Computed values

tetragonal AgBr₇Cs₂ [I4/mmm, no. 139]; MS1; electron band mass: 0.43 m_0
L10 titanium aluminide, +3% shear, axes [110] and [001]; v2-sregTM; density of states N(E) averaged over approximately EF ± 0.2 eV: 0.871 states/eV per atom; average Fermi velocity: 3.771 10⁵ m/s
CdZn4S2Se3 [R3m], +2.4% biaxial strain in the (0001) plane, other dimensions held; optPBE-vdW; calculated E_gap: 1.07 eV
cubic LiOsSnV [F4̄3m, no. 216]; DFT-r2SCAN (remark: without LO-TO splitting); maximum zone-center phonon frequency (no LO-TO splitting): 426 cm⁻¹
MnCoGe [P-62m]; PET-OMat-S (machine-learned potential); lowest optical phonon frequency at Γ (imaginary shown as negative): 82.23 cm⁻¹
YScAl2N4 [I-4m2]; PET-MAD-S 1.6 (machine-learned potential); atomic volume: 10.9 Å³ per atom
rhombohedral As₂CaFeO₆ [R3, no. 146]; PET-OMat-S (machine-learned potential); incompressibility: 27 GPa
CsCl-type plutonium monosulfide; vdW-DF2; density of states N(E) averaged over approximately EF ± 0.2 eV: 1.086 states/eV per atom; average Fermi velocity: 1.614 10⁵ m/s; degree of spin polarisation around EF: 92.78 %; Voigt–Reuss–Hill shear modulus: 29.06 GPa; Young's modulus E in the Hill approximation: 76.40 GPa; C11: 124.7 GPa
monoclinic C₂Cl₆Zn [P2₁/c, no. 14], at 2 GPa; DFT (LDA); calculated E_gap: 3.12 eV
tetragonal ordered Cd₀.₅Hg₀.₅Se [P4/mmm, no. 123]; DFT (LDA); C13: 46.21 GPa; C33: 151.2 GPa; C44: 22.94 GPa; isotropic Poisson ratio (VRH): 0.324; longitudinal wave speed cL in a polycrystal: 3.777 km s⁻¹; S-wave velocity of the polycrystalline material: 1.927 km s⁻¹
FeCo3B4 [Pm], -1.5% uniaxial strain along [010]; PBEsol+DMFT; largest local d moment surviving at long times in the paramagnet: 0.575 μ_B; largest equal-time local magnetic moment of any d shell: 1.771 μ_B; mass enhancement m*/m: 1.635
orthorhombic CNb₃Pb [Cmcm, no. 63]; PET-MAD-S 1.6 (machine-learned potential); incompressibility: 136 GPa
tetragonal Bi₃La₂PtRh₄ [P4̄m2, no. 115]; DFT-HSE06; atomic volume: 21.8 Å³ per atom
orthorhombic ClF₃K₂Pd [Amm2, no. 38]; SCAN; atomic volume: 19.4 Å³ per atom
monoclinic MnO₄Zr [P2₁/c, no. 14], at 1.5 GPa; DFT-r2SCAN; atomic volume: 10.9 Å³ per atom
rhombohedral Ag₃BiKRb₂Sb [R3m, no. 160]; DFT-PBEsol (remark: without LO-TO splitting); maximum zone-center phonon frequency (no LO-TO splitting): 191 cm⁻¹